NiZnSb (F-43m) / PW91 / atomic volume: 18 Å³/atom